crystal  system  theory  result
gaseous SeCl(SH)  -  PBE0-D3(BJ)  Se-Cl distance (centre to ligand) 2.181 Å; Se-S distance (centre to ligand) 2.148 Å; intrinsic atomic orbital charge on the central Se 0.24 e; Bader charge on the central Se 0.44 e
gaseous SeCl(SMe)  name: chloro(methanethiolato)selenium  ωB97X-D3(BJ)  Se-Cl distance 2.178 Å; Se-S distance 2.130 Å; Cl-Se-S angle 102 degrees